DFT results

| crystal | system | functional | remark | result |
|---|---|---|---|---|
| a 3-layer stack of WS2 in AbA BcB AbA stacking | sites lettered from the bottom, anions in capitals, doped by two symmetric gates, carriers at 300 K, atoms held fixed | r²SCAN+rVV10 | not checked against measurements | share of the doped holes in layer 1 from the bottom at p2D = 0.3×10¹³ cm⁻² 0.20; share of the doped holes in layer 2 from the bottom at p2D = 0.3×10¹³ cm⁻² 0.59; share of the doped holes in layer 3 from the bottom at p2D = 0.3×10¹³ cm⁻² 0.20; carrier fraction in layer 1 (counted from the bottom) at 0.3×10¹³ cm⁻² electron doping 0.38; carrier fraction in layer 2 (counted from the bottom) at 0.3×10¹³ cm⁻² electron doping 0.24; carrier fraction in layer 3 (counted from the bottom) at 0.3×10¹³ cm⁻² electron doping 0.38 |
| 3L WSe2 (AbA/BcB/AbA) | sites lettered from the bottom, anions in capitals, doped by two symmetric gates, carriers at 300 K, atoms held fixed | rev-vdW-DF2 with spin-orbit coupling | not checked against measurements | share of the doped holes in layer 1 from the bottom at p2D = 0.3×10¹³ cm⁻² 0.18; share of the doped holes in layer 2 from the bottom at p2D = 0.3×10¹³ cm⁻² 0.64; share of the doped holes in layer 3 from the bottom at p2D = 0.3×10¹³ cm⁻² 0.18; carrier fraction in layer 1 (counted from the bottom) at 0.3×10¹³ cm⁻² electron doping 0.31; carrier fraction in layer 2 (counted from the bottom) at 0.3×10¹³ cm⁻² electron doping 0.39; carrier fraction in layer 3 (counted from the bottom) at 0.3×10¹³ cm⁻² electron doping 0.31 |
| 3L MoS2 (AbA/BcB/AbA) | sites lettered from the bottom, anions in capitals, doped by two symmetric gates, carriers at 300 K, atoms held fixed | r²SCAN+rVV10 | not checked against measurements | share of the doped holes in layer 1 from the bottom at p2D = 0.3×10¹³ cm⁻² 0.20; share of the doped holes in layer 2 from the bottom at p2D = 0.3×10¹³ cm⁻² 0.60; share of the doped holes in layer 3 from the bottom at p2D = 0.3×10¹³ cm⁻² 0.20; carrier fraction in layer 1 (counted from the bottom) at 0.3×10¹³ cm⁻² electron doping 0.44; carrier fraction in layer 2 (counted from the bottom) at 0.3×10¹³ cm⁻² electron doping 0.12; carrier fraction in layer 3 (counted from the bottom) at 0.3×10¹³ cm⁻² electron doping 0.44 |
| 3-layer stack of BN in Ab Bc Ab stacking | sites lettered from the bottom, anions in capitals, doped by two symmetric gates, carriers at 300 K, atoms held fixed | rev-vdW-DF2 | not checked against measurements | share of the doped holes in layer 1 from the bottom at p2D = 0.3×10¹³ cm⁻² 0.46; share of the doped holes in layer 2 from the bottom at p2D = 0.3×10¹³ cm⁻² 0.07; share of the doped holes in layer 3 from the bottom at p2D = 0.3×10¹³ cm⁻² 0.46 |